rev-vdW-DF2 run on hydroxylated (101) face of α-cristobalite SiO2 with 4.9 OH nm⁻² present as single silanols, band of the O-H stretch of weakly hydrogen-bonded OH bonded to Si (the higher in wavenumber of 2 such; one mode per cell) at the reacting site before the step O-HfBr3* + NH3 → O-HfBr2(NH2)* + HBr (earlier: HfBr4 binds at O-H and loses Br as HBr), 1.6 nm² per periodic cell (remark: such values missed their lab check in r2SCAN+rVV10) finished: harmonic wavenumber = 3643 1/cm
rev-vdW-DF2 run on (-111) facet of monoclinic HfO2 hydroxylated to 2.3 terminal and 2.3 bridging OH sites per nm², band of the symmetric Hf-O stretch of OH bonded to two Hf (mixed with the bend of OH bonded to two Hf; Hf-O stretch of OH bonded to two Hf; 2 modes per cell) at the reacting site after the step O-H* + HfCl4 → O-HfCl3* + HCl, 1.3 nm² per periodic cell (remark: such values missed their lab check in r2SCAN+rVV10; the product may have lower forms; less sure, as it couples to atoms that were held) finished: intensity-weighted ⟨ν̃_harm⟩ = 479 1/cm
r2SCAN+rVV10 run on a-InGaZnO4 (6.9 OH/nm²), gain peak (mostly the scissor of CH2 bonded to C and O) in the infrared difference spectrum (after less before, reacting groups only, field normal to the surface, 20 cm-1 line width) of the step O-H* + Si(OEt)4 → O-Si(OEt)3* + EtOH, 1.2 nm² per periodic cell (remark: such values missed their lab check in r2SCAN+rVV10; one small patch, and a learned potential made the glass; the product may have lower forms) finished: harmonic wavenumber = 1507 1/cm
GGA-PBEsol run on β-Si3N4(0001) with surface densities of 6.0 nm⁻² for NH2 and 6.0 nm⁻² for NH, band of the rock of CH3 bonded to N (the 3rd highest in wavenumber of 3 such; 4 modes per cell) at the reacting site before the step N-Hf(NH2)(NMe2)2* + NH3 → N-Hf(NH2)2(NMe2)* + HNMe2 (earlier: Hf(NMe2)4 binds at N-H and loses NMe2 as HNMe2, then NH3 replaces the grafted group's NMe2 with NH2, releasing HNMe2), 1.5 nm² per periodic cell (remark: such values missed their lab check in r2SCAN+rVV10) finished: intensity-weighted ⟨ν̃_harm⟩ = 1035 1/cm